{"compound": "monolayer of MoS2, then modified (added O: 0.7 per nm²)", "system": "recoil ejection of SO from the surface, kick along the outward normal to the group SO as a whole, which has 3 S-Mo bonds to the surface and whose S lies 1.47 Å below the highest atom, 1.40 nm² cell at 0 K, one trajectory after a recoil of 4.398 eV", "method": "r2SCAN molecular dynamics", "magnetic moment summed over the atomic spheres of the SO at 14 fs [μ_B]": 0.00, "magnetic moment summed over the atomic spheres of the SO at 34.02 fs [μ_B]": 0.00, "magnetic moment summed over the atomic spheres of the SO at 91.02 fs [μ_B]": 1.11, "magnetic moment summed over the atomic spheres of the SO at 151.01 fs [μ_B]": 1.28}